Calculated properties

Mg3O(OH)4 in P-3m1 was studied in HSE06 hybrid DFT, where its calculated energy gap equals 5.84 eV.